Simulation summary

calcite-type gallium orthoborate, substitutional silicon on the gallium site, on 1 of 8 sublattice sites | r²SCAN | substitution energy 1.8 eV
Sc₅InN₆ (C2/m), substitutional carbon on the nitrogen site (next to 1 In and 5 Sc), on 1 of 12 sublattice sites | r²SCAN (remark: doubtful: it includes the strain energy of another functional's geometry) | substitution energy 3.9 eV
4H-carborundum, substitutional gallium on the silicon site (site 2 of 2), on 1 of 16 sublattice sites | PET-MAD-S 1.6 (machine-learned potential) | substitution energy 2.0 eV
HgZn₃S₂Te₂ (P3m1), substitutional iodine on the tellurium site (site 1 of 4), on 1 of 12 sublattice sites | PET-OMat-S (machine-learned potential) | substitution energy 0.2 eV
CaGe2 (P-3m1), Na substituting for Ca, 1 in 9 | PBE (remark: doubtful) | substitution energy 0.9 eV
ZrCo2 (Fd-3m), Nb substituting for Zr, 1 in 8 | revPBE (remark: doubtful: it includes the strain energy of another functional's geometry) | substitution energy 0.6 eV
Ag (Fm-3m), Si substituting for Ag, 1 in 27 | PBE (remark: doubtful) | substitution energy 0.6 eV
HfTaC₂ (R3̄m), substitutional boron on the carbon site, on 1 of 14 sublattice sites | PET-MAD-S 1.6 (machine-learned potential) | substitution energy 0.5 eV
WSeTe (P6₃mc), substitutional iodine on the tellurium site, on 1 of 8 sublattice sites | MACE-MPA-0+D3(BJ) (machine-learned potential) | substitution energy 0.1 eV
SnSiO₄ (Cmmm), substitutional nitrogen on the oxygen site (3-fold site), on 1 of 16 sublattice sites | SevenNet-l3i5 (machine-learned potential) | substitution energy 4.4 eV
wurtzite BeTe (P63mc), As substituting for Te, 1 in 18 | PBEsol | substitution energy 1.1 eV
ScNi2 (Fd-3m), Co substituting for Ni, 1 in 16 | r²SCAN | substitution energy 0.6 eV
GaAlNP (R3m), substitutional germanium on the aluminum site, on 1 of 7 sublattice sites | r2SCAN+D3(BJ) (remark: doubtful: it includes the strain energy of another functional's geometry) | substitution energy 1.6 eV
Al₄PAs₂Sb (R3m), substitutional tellurium on the antimony site, on 1 of 4 sublattice sites | PBE (remark: doubtful: it includes the strain energy of another functional's geometry) | substitution energy 0.1 eV
TaPO₅ (C2/c), substitutional arsenic on the phosphorus site, on 1 of 4 sublattice sites | PET-OMat-S (machine-learned potential) | substitution energy 4.1 eV
Cd₃Zn₃S₄Se₂ (P3m1), substitutional aluminum on the cadmium site (site 2 of 3), on 1 of 9 sublattice sites | PBEsol (remark: doubtful) | substitution energy 0.1 eV
rhombohedral Sb2Te3 (R-3m), Bi substituting for Te (3-fold site), 1 in 21 | revTPSS (remark: doubtful: it includes the strain energy of another functional's geometry) | substitution energy 0.5 eV
platinum diarsenide (Pa3̄), substitutional iridium on the platinum site, on 1 of 8 sublattice sites | WC (remark: doubtful: it includes the strain energy of another functional's geometry) | substitution energy 0.3 eV
TiSi2C3 (P3m1), Hf substituting for Ti (site 1 of 2), 1 in 8 | AM05 (remark: doubtful: it includes the strain energy of another functional's geometry) | substitution energy 0.3 eV
Zr₃CN (R3c), substitutional sulfur on the carbon site, on 1 of 6 sublattice sites | PBE | substitution energy -1.1 eV
Tl3VSe4 (I-43m), P substituting for Se, 1 in 16 | MACE-MPA-0 (machine-learned potential) | substitution energy 1.8 eV
CsCl-type cobalt monosilicide, substitutional iron on the cobalt site, on 1 of 16 sublattice sites | PBE | substitution energy -0.2 eV
AuInGa (F4̄3m), substitutional lead on the indium site, on 1 of 8 sublattice sites | PBEsol+D3(BJ) (remark: doubtful: it includes the strain energy of another functional's geometry) | substitution energy 0.5 eV
BiSb₅Te₆ (P3m1), substitutional silicon on the antimony site (site 3 of 5), on 1 of 15 sublattice sites | PBE+D3(BJ) (remark: doubtful) | substitution energy 0.8 eV
HfZrGe2O8 (C2), Ga substituting for Ge (site 1 of 2), 1 in 4 | PBEsol (remark: doubtful: it relaxed to a cell whose proportions differ from the given one's by over 8%) | substitution energy 1.6 eV
La₂Sb (I4/mmm), substitutional bismuth on the antimony site, on 1 of 10 sublattice sites | PBEsol | substitution energy 0.5 eV
In₃Ga₂P₄As (Cm), substitutional silicon on the phosphorus site (site 2 of 4), on 1 of 12 sublattice sites | PW91 (remark: doubtful: it includes the strain energy of another functional's geometry) | substitution energy 1.4 eV
WMoN2 (P63/mmc), Ta substituting for Mo, 1 in 8 | PBE | substitution energy -1.2 eV
InGa₂N₃ (P3m1), substitutional cadmium on the indium site (site 1 of 2), on 1 of 6 sublattice sites | PET-OMat-S (machine-learned potential) | substitution energy 1.8 eV
SrAg₂AlSb (I4mm), substitutional barium on the strontium site, on 1 of 5 sublattice sites | PET-OMAD-S (machine-learned potential) | substitution energy 0.0 eV
hafnium titanate (Pmc2₁), substitutional indium on the titanium site, on 1 of 4 sublattice sites | revTPSS (remark: doubtful: it includes the strain energy of another functional's geometry) | substitution energy 6.6 eV
Li₂PtH₄ (I4/mmm), substitutional copper on the platinum site, on 1 of 4 sublattice sites | PBEsol | substitution energy 2.4 eV